Calculated properties

Crystal; Symmetry; Case; Method; Remark; Result
Ba₂Si(0 0 1) surface; Pnma; 10.0 Å thick film; r²SCAN; -; E_vac − E_CBM 1.74 eV
Fe5C2; C2/c; (001) surface, 9.7 Å film; HSE; -; net magnetic moment μ 1.77 μ_B/atom
InP; -; sodium dopant on an indium site, 1 of 16 replaced; GGA-PBEsol; doubtful: the moment doesn't fit the electron count, so bands are partly filled on this k-mesh; "M_tot per cell 0.889 Bohr magnetons; maximum local spin moment 0.066 Bohr magnetons"
La5Cu4Zn; P4/mmm; (110) surface, 5.1 Å film; GGA-PBEsol; -; electronic DOS in a window of about ±0.2 eV centered on the Fermi energy 1.389 states/eV per atom
Mg11AuZn2Ga2; P1; far pair; HSE; doubtful: it includes the strain energy of another functional's geometry; pairwise interaction energy ΔE_int (positive = repulsive) -0.103 eV
VMo₂Se₂Te₄; P3m1; neutral missing selenium atom (site 2 of 2), supercell of 36 atoms; r2SCAN+rVV10; -; calculated energy separation between the highest filled and lowest empty states 0.000 eV
ordered Mg₀.₇₅Cd₀.₂₅Te; P4̄m2; antimony dopant on a tellurium site (next to 2 Cd and 2 Mg), 1 of 16 replaced; HSE; -; calculated energy separation between the highest filled and lowest empty states 0.000 eV
Cd₆SSe₂Te₃; C222; nitrogen dopant on a selenium site, 1 of 4 replaced; HSE; doubtful: the run may have ended in a false, metastable or unconverged electronic or spin state; calculated widest gap in the density of states around EF 0.934 eV
AuPtCa₄; -; slab model of the (101) surface, slab thickness ca. 12 Å, Miller indices {111} referred to the underlying cubic lattice; HSE; -; calculated VBM–CBM gap 0.00 eV
NaAgTe2O7; Imma; -; SevenNet-0 (machine-learned potential); -; mean atomic volume 13.2 A^3/atom
Pb3CdSSe3; P1; neutral Se-on-S antisite, 32-atom cell; HSE; -; "calculated widest gap in the density of states around EF 1.226 eV; calculated energy separation between the highest filled and lowest empty states 1.226 eV"
Al₄Cu₂Ti₃(0 1 0) surface; C2/m; 8.5 Å thick film; r²SCAN; -; electronic DOS in a window of about ±0.2 eV centered on the Fermi energy 0.715 states/eV per atom